At the GGA-PBEsol level, MgCdCu4P4 [C2/m] shows a ΔE$_f$ of -0.10 eV atom⁻¹.
According to PET-OMat-S (machine-learned potential), ordered Na$_{0.5}$Li$_{0.5}$CaCl$_3$ [R3] has a ΔE$_f$ of -2.32 eV atom⁻¹.
According to r²SCAN, SrBiF5 [Immm] has a ΔE$_f$ of -3.17 eV atom⁻¹.
According to r2SCAN+D3(BJ), ordered InP$_{0.4}$As$_{0.4}$Sb$_{0.2}$ [C2] (remark: doubtful: it includes the strain energy of another functional's geometry) has a ΔE$_f$ of -0.33 eV atom⁻¹.
According to GAM, LiNbRuGe [F-43m] has a ΔE$_f$ of -0.26 eV atom⁻¹.
According to MS-B86bl, Mn$_6$FeGaO$_2$ [Fm$\bar{3}$m] has a ΔE$_f$ of -0.34 eV atom⁻¹.
According to DFT-LDA, HfPd6Ge6 [P6/mmm] (remark: doubtful: it includes the strain energy of another functional's geometry) has a ΔE$_f$ of -0.39 eV atom⁻¹.
According to DFT-LDA, AgGaTe2 [I-42d] has a ΔE$_f$ of -0.14 eV atom⁻¹. When AgGaTe2 (I-42d) is measured, the formation enthalpy is -140.2 kJ/mol.
According to GGA-PBEsol, silver thiophosphate [P$\bar{4}$3m] has a ΔE$_f$ of -0.15 eV atom⁻¹.
At the PET-OMat-S+D3(BJ) (machine-learned potential) level, CH3Br [P21/c] shows a ΔE$_f$ of -0.29 eV atom⁻¹.
According to GGA-PBEsol, NbRhAl$_5$ [P4/mmm] has a ΔE$_f$ of -0.48 eV atom⁻¹.
At the vdW-DF level, LaCdPS [R$\bar{3}$m] shows a ΔE$_f$ of -1.32 eV atom⁻¹.
At the N12 level, CaHf$_2$Pt$_3$ [P4/mmm] shows a ΔE$_f$ of -0.94 eV atom⁻¹.
At the BEEF-vdW level, TiMoReS$_6$ [Cm] (remark: doubtful: it includes the strain energy of another functional's geometry) shows a ΔE$_f$ of -0.90 eV atom⁻¹.
According to WC, Si3GeC4 [Cm] (Cm order with 33% unlike pairs) (remark: doubtful: it includes the strain energy of another functional's geometry) has a ΔE$_f$ of -0.09 eV atom⁻¹.
At the PET-OMat-S (machine-learned potential) level, InAuS [R$\bar{3}$m] shows a ΔE$_f$ of -0.01 eV atom⁻¹.